According to vdW-DF2, atomic H adsorbed on bare Ru(0001) (coverage 0.99 per nm²) has a shortest bond from adsorbate H to surface Ru of 1.93 Å.